C₁₁H₁₂N₂O₄S (space group P1̄, triclinic) / r2SCAN+rVV10 / field gradient Vzz (S): 8.59 ×10²¹ V/m² / field gradient's asymmetry (S): 0.33 / quadrupole coupling size (S): 14.4 MHz / highest NQR line (S): 7.34 MHz
YRuO4 (space group P21/c) / r2SCAN / mean electron effective mass: 1.00 electron masses
BaPtSi4 (space group C2/m) / r2SCAN / absorption of a small sphere in water (400 to 700 nm): 12 μm²/μm³ / absorption of a small sphere in water (700 to 1350 nm): 3.7 μm²/μm³
LaMg₄Pt (space group Pmma, orthorhombic) / r2SCAN / unscreened plasma energy of free electrons: 3.40 eV / least unscreened plasma energy over polarisations: 2.79 eV / lowest plasmon: 11.11 eV / plasmonic quality −ε1/ε2 at 633 nm: 0.75 / sunlight absorbed by an opaque piece: 35 % / daylight through a 10 nm film: 31 %